Al4P3As in Amm2
functional: GGA-PBE
electron effective mass: 0.31 m_e

MnSe in Fm-3m
functional: GGA-PBE
remark: not the ground state
density of states within about 0.2 eV of the Fermi level: 0.519 states/eV per atom
mean Fermi velocity: 5.344 10⁵ m/s
spin polarisation near the Fermi level: -9.33 %
largest spin moment on one atom: 4.051 μB

HfWTi2O8 in Cm
functional: GGA-PBE
remark: doubtful: it includes the strain energy of another functional's geometry
formation energy: -2.82 eV/atom

CaZnNI in R3m
functional: SCAN
remark: doubtful: it includes the strain energy of another functional's geometry
formation energy: -0.71 eV/atom